Crystal	Space group	Case	Functional	Remark	Result
Al1 As2 In2 Sb1(100) surface	#119	thickness t = 6.5 Å	r²SCAN	-	computed band gap 0.27 eV
In4S2Se3Te	-	neutral Se vacancy (site 2 of 3) in a sheet, 20-atom cell	PBEsol+D3(BJ)	doubtful	electron affinity 5.34 eV
ordered Hf0.5Ti0.5N(100) surface	#12	thickness t = 13.9 Å	LDA	-	computed band gap 0.00 eV
β-Y2Si2O7	C2/m	Ca substituting for Y, 1 in 6	r2SCAN+D3(BJ)-ATM	-	computed widest gap near the Fermi level 5.326 eV; computed gap between filled and empty levels 0.042 eV